Computed values

PBEsol ΔSCF on r²SCAN+rVV10 geometries predicts that an N atom (bonded to 2 C and Si, and to Hf of the surface; one of 2 alike) of intact adsorbed SiH(NMe2)3 on clean m-HfO₂(1̄11) (surface coverage 0.76 nm⁻²) (remark: its lab check passed, but had no case like this) has a N 1s BE (vs. E_vac of the adsorbate-free surface, one-point calibration to experiment) of 404.07 eV.